{"compound": "Pd2Ni2ZrHf2As4", "space_group": "Pm, No. 6", "method": "r2SCAN meta-GGA", "volume [Å³/atom]": 17.0}